1. Na2ScMnO4 in P2/m: optB88-vdW density of electronic states g(E) within roughly 0.2 eV on either side of the Fermi level 0.103 states/eV per atom, spin polarization near the Fermi level 99.98 %, largest atomic spin magnetic moment 3.559 Bohr magnetons
2. ScNiGa in P-62m, +3% uniaxial strain along [1-100], other dimensions held: r²SCAN (remark: doubtful) density of electronic states g(E) within roughly 0.2 eV on either side of the Fermi level 0.716 states/eV per atom, E_strain 7.223 meV atom⁻¹
3. rhombohedral NiCu₃PdSc in R3m, +1.5% biaxial strain in the (0001) plane, other dimensions held: GGA-PBEsol density of electronic states g(E) within roughly 0.2 eV on either side of the Fermi level 0.453 states/eV per atom, E_strain 6.196 meV atom⁻¹, direction-averaged in-plane stress σip (positive for tension) 5.091 GPa
4. rhombohedral Si₃Ge₆C in R3m: GGA-PBEsol density of electronic states g(E) within roughly 0.2 eV on either side of the Fermi level 0.072 states/eV per atom
5. monoclinic Au₃Ag₅ in P2/m: HSE density of electronic states g(E) within roughly 0.2 eV on either side of the Fermi level 0.213 states/eV per atom
6. Rh2Al3 in I4/mmm: OFR2 density of electronic states g(E) within roughly 0.2 eV on either side of the Fermi level 0.563 states/eV per atom
7. hexagonal GaZnV in P6₃/mmc: PBEsol+SOC density of electronic states g(E) within roughly 0.2 eV on either side of the Fermi level 0.625 states/eV per atom, largest atomic spin magnetic moment 0.940 Bohr magnetons, maximum magnitude of the site-projected orbital moment 0.013 Bohr magnetons
8. cubic Ni₂Ta in Fd-3m: LDA (VWN) density of electronic states g(E) within roughly 0.2 eV on either side of the Fermi level 1.417 states/eV per atom
9. tetragonal Mo₅TiGe₂ in P-4m2, at 8 GPa: GGA-PBEsol density of electronic states g(E) within roughly 0.2 eV on either side of the Fermi level 0.445 states/eV per atom
10. Cu2SiTe3 in Imm2: MS-B86bl density of electronic states g(E) within roughly 0.2 eV on either side of the Fermi level 0.118 states/eV per atom
11. tetragonal Al₅Ni₃Pt₂ in P4/mmm: rSCAN density of electronic states g(E) within roughly 0.2 eV on either side of the Fermi level 0.371 states/eV per atom
12. orthorhombic Bi₅As₄Te in Immm, at 3 GPa: LAK density of electronic states g(E) within roughly 0.2 eV on either side of the Fermi level 0.333 states/eV per atom